Compound & Case & Theory & Remark & QCC C_Q for Zn-67 [MHz] & Asymmetry parameter η of the electric field gradient tensor \\
\hline
a-InGaZnO$_{4}$ model prepared by cooling at 270 K/ps & Zn atom (bonded to 5 O; 3.52 Å from the defect) at an O vacancy (charge 0; the missing O was bonded to 2 In and 2 Zn; nearest metals In at 1.4 Å, Zn at 2.0 Å, Zn at 2.0 Å, Zn at 3.3 Å and Ga at 3.3 Å) & DFT (r2SCAN) & such values missed their lab check; a learned potential made the glass; the structure isn't a minimum in HSE06; includes a lasting rearrangement of the glass & -15.9 & 0.70 \\